Computed values

HSE06 + Boltzmann transport with a constant relaxation time gives CaPtGe2 (space group Immm) (r2SCAN structure, axes a < b < c) (remark: the same calculation in r2SCAN missed its lab check on Hall coefficients for a constant mean free path; a component's sign depends on the scattering that is assumed; so anisotropic that a polycrystal's value can lie far from the mean) an ordinary weak-field Hall coefficient at 295 K (negative if electron-like) (field along a) of -1.34 ×10⁻¹⁰ m³/C, an ordinary weak-field Hall coefficient at 295 K (negative if electron-like) (field along b) of 1.89 ×10⁻¹⁰ m³/C, an ordinary weak-field Hall coefficient at 295 K (negative if electron-like) (field along c) of 1.45 ×10⁻¹⁰ m³/C and an ordinary weak-field Hall coefficient at 295 K (negative if electron-like) (averaged over directions) of 0.663 ×10⁻¹⁰ m³/C.
r2SCAN+rVV10//rev-vdW-DF2 gives the reaction Ti(CH3CH(CH3)O)* → Ti(CH3C(CH3)O)* + H* on Al-terminated Al3Ti(110) (remark: this method puts whole depositions too far uphill; may include the slab's own magnetism) a reaction energy (each species adsorbed separately) of 0.60 eV.
rev-vdW-DF2 predicts that an antiparallel bilayer of PtSe2 on HfS2 in AbC AcB stacking (sites lettered from the bottom, anions in capitals, strained to a common lattice) (remark: not checked against measurements) has a valence band maximum relative to the vacuum above of -5.754 eV and a conduction band minimum relative to the vacuum above of -5.321 eV.
LAK on r2SCAN geometries predicts that an O atom (bonded to 1 In, 1 Ga and 2 Zn; to 1 In, 1 Ga and 1 Zn without the defect; 3.53 Å from the defect) at interstitial H (charge -1; as a hydroxyl; nearest metals Ga at 2.5 Å, Zn at 2.7 Å, In at 2.8 Å, Ga at 3.4 Å and Zn at 3.6 Å) in amorphous In-Ga-Zn oxide (In:Ga:Zn = 1:1:4) (remark: such values missed their lab check; a learned potential made the glass; metals trap two of the electrons, and in HSE06 such forms are almost never as stable as charge +1; includes a lasting rearrangement of the glass; the sign means little, as η is near 1) has a quadrupole coupling C_Q of ¹⁷O of -2.61 MHz.
scalar-relativistic r2SCAN gives an isolated pair of neutral P and Lu atoms (lowest electronic state found, positive if the Lu end is positive) a dipole moment (0.6 Å apart) of 2.78 D, a dipole moment (0.7 Å apart) of 3.34 D, a dipole moment (0.8 Å apart) of 3.50 D, a dipole moment (0.9 Å apart) of 3.39 D, a dipole moment (1 Å apart) of 1.63 D and a dipole moment (1.1 Å apart) of 1.85 D.
optB88-vdW//rev-vdW-DF2 gives the surface reaction CH3N(CH3)CH2CHCH2_ads → N(CH3)2_ads + CH2CHCH2_ads at the Al-terminated (001) surface of θ-CuAl2 (remark: not checked against measurements) a reaction energy (each species adsorbed separately) of -0.55 eV.
ωB97M-V//ωB97X-D3(BJ) predicts that the electron-induced heterolysis Si(OH)2 → Si(OH)⁺ + OH⁻ in the gas phase (remark: not checked against measurements) has a thermochemical threshold energy at 0 K of 10.14 eV.
LAK on r2SCAN geometries predicts that a Zn atom (bonded to 4 O at 1.98 to 2.08 Å) in amorphous indium gallium zinc oxide with an atomic ratio of In:Ga:Zn = 1:3:6 (pristine structure from quench run 3) (remark: such values missed their lab check; a learned potential made the glass) has a quadrupole coupling C_Q of ⁶⁷Zn of -18.5 MHz.
r2SCAN meta-GGA predicts that P replacing Si at a stacking fault with (0001) fault plane in TaSi2 (space group P6_222, No. 180) (R = 1/6[2-1-10]) has a Bader charge of P (on the site nearest the fault plane) of -1.05 e, a distance from P to its nearest atom (on the site nearest the fault plane) of 2.533 Å, a Bader charge of P (far from the fault) of -1.05 e, a distance from P to its nearest atom (far from the fault) of 2.559 Å and a relaxation volume (far from the fault) of -1.1 Å³.
HSE06 on r2SCAN geometries predicts that the 96 O atoms in amorphous indium gallium zinc oxide with an atomic ratio of In:Ga:Zn = 3:1:2 (pristine structure from quench run 5) (remark: such values missed their lab check; a learned potential made the glass) has a mean size of the quadrupole coupling C_Q of ¹⁷O (over all) of 3.65 MHz, a mean size of the quadrupole coupling C_Q of ¹⁷O (over the 45 bonded to 3 metals) of 4.94 MHz and a mean size of the quadrupole coupling C_Q of ¹⁷O (over the 51 bonded to 4 metals) of 2.51 MHz.
HSE06 on r2SCAN+rVV10 geometries predicts that wurtzite ZnO alloyed with Mg at 16.7% of the cation sites ((0001) layer under equibiaxial strain of -1%, one Zn40Mg8O48 special quasi-random cell, domain-wall-free polarity inversion through the h-BN-like layered structure) has a calculated band gap (at the transition state) of 3.3 eV.
rev-vdW-DF2 predicts that an interstitial H atom just below the stepped (321) surface of molybdenum (1.8 × 10¹⁴ H atoms/cm², most stable position down to a depth of 2.15 Å) has a largest displacement of a host atom of 0.12 Å and a strain energy of the host lattice of 0.21 eV.
r2SCAN meta-GGA gives a hafnium-for-carbon substitution in 4H-SiC (4H polytype, hexagonal C site, charge state +2, Hf relaxed off-center, resembling a vacancy-interstitial pair) a distance from Hf to C (the 2 nearest C among the neighbors of Hf and of its starting site) of 2.19 Å, a stretching force constant between Hf and C (the 2 nearest C among the neighbors of Hf and of its starting site) of 10.3 eV/Å², a distance from Hf to Si (the nearest Si among the neighbors of Hf and of its starting site) of 2.30 Å, a stretching force constant between Hf and Si (the nearest Si among the neighbors of Hf and of its starting site) of 19.3 eV/Å², a distance from Hf to Si (the 2nd to 3rd nearest Si among the neighbors of Hf and of its starting site) of 2.40 Å and a stretching force constant between Hf and Si (the 2nd to 3rd nearest Si among the neighbors of Hf and of its starting site) of 15.0 eV/Å².
ωB97M-V//r2SCAN+rVV10 predicts that BuSH adsorbed on α-cristobalite SiO2(101) with 4.9 single silanols per nm² (adsorbed as the whole molecule, 0.61 per square nanometre) (remark: the same calculation in r2SCAN+rVV10 missed its lab check) has an adsorption energy (negative if bound) of -0.73 eV.
r2SCAN meta-GGA gives Ti2P (space group P-62m, No. 189) (structure optimized with r2SCAN) a ballistic conductance per area (across the (0001) plane) of 0.339 ×10¹⁵ S/m², a ballistic conductance per area (across the (10-10) plane) of 0.372 ×10¹⁵ S/m², a ballistic conductance per area (across the (11-20) plane) of 0.370 ×10¹⁵ S/m² and a ballistic conductance per area (across the (10-11) plane) of 0.354 ×10¹⁵ S/m².
HSE06 on r2SCAN geometries predicts that an O atom (bonded to 2 In and 2 Zn; to 2 In and 1 Zn without the defect; 3.40 Å from the defect) at an O vacancy (charge +2; the missing O was bonded to 1 In, 1 Ga and 1 Zn; nearest metals Zn at 2.2 Å, Ga at 3.0 Å, Zn at 3.4 Å, In at 3.4 Å and Zn at 3.4 Å) in amorphous InGaZnO4 with a low mass density of 5.24 g cm⁻³ (remark: such values missed their lab check; a learned potential made the glass; the structure isn't a minimum in HSE06; includes a lasting rearrangement of the glass) has a quadrupole coupling C_Q of ¹⁷O of 3.16 MHz.